Computed values

formula; space group; system; method; remark; defect relaxation volume in charge state +1 at EF = E_VBM [Å^3]; charge-state +1 relaxation volume, Fermi level pinned to the conduction band edge [Å^3]; biaxial strain coefficient of the formation energy ((001) plane, tensile strain positive) in charge state +1, Fermi energy at the valence-band maximum [meV/%]; strain sensitivity of the charged-state formation energy at the VBM, q = +1, uniaxial tensile stress along [110], signed per unit tensile strain [meV/%]
3C-SiC; F-43m; Nb on Si's site, in its lowest form at each charge; HSE06 hybrid DFT; not checked against measurements; 7.1; 6.7; -136; -72